Calculated properties

Ge1 La2 O7 Si1 [#8] by PBE (remark: doubtful) → reciprocal of the direction-averaged inverse hole effective mass 2.742 m₀
Be2GaN2Cl [P-6m2] by PBEsol (remark: doubtful) → reciprocal of the direction-averaged inverse hole effective mass 0.751 m₀
Pt1 S4 Sn1 [#12] by r²SCAN+rVV10 → reciprocal of the direction-averaged inverse hole effective mass 0.531 m₀
gallium chloride, 2D sheet by PBE (remark: doubtful) → reciprocal of the direction-averaged inverse hole effective mass 2.182 m₀
ScGa2AlO6 [Cm], +1.5% biaxial strain in the (100) plane, other dimensions held by LAK (remark: doubtful) → reciprocal of the direction-averaged inverse hole effective mass 2.685 m₀
cubic perovskite strontium titanium trioxide, +1% equibiaxial strain in (001) by PBE (remark: doubtful) → reciprocal of the direction-averaged inverse hole effective mass 1.204 m₀
Ag1 Bi1 Cs2 F6 [#225] by r2SCAN → reciprocal of the direction-averaged inverse hole effective mass 0.831 m₀
ScIn2AlO6 [P-6m2] by PBEsol (remark: doubtful) → reciprocal of the direction-averaged inverse hole effective mass 2.400 m₀
Cd1 O6 Si2 Zn1 [#8] by PBEsol (remark: doubtful) → reciprocal of the direction-averaged inverse hole effective mass 0.875 m₀
open-framework elemental silicon (Si24), at a pressure of 8 GPa by PBE → reciprocal of the direction-averaged inverse hole effective mass 0.300 m₀ [measured: Si (phase not stated) at ambient pressure: hole mass = 0.16 m_e (smallest effective mass)]
pyrite-type silicon(IV) oxide, at a pressure of 8 GPa by PBE (remark: doubtful) → reciprocal of the direction-averaged inverse hole effective mass 1.401 m₀
Mg3Cd2O5 [Immm], +1% biaxial strain in the (001) plane by PBEsol → reciprocal of the direction-averaged inverse hole effective mass 1.551 m₀, total energy per atom referenced to zero strain 1.798 meV atom⁻¹, average in-plane stress (tensile positive) 2.612 GPa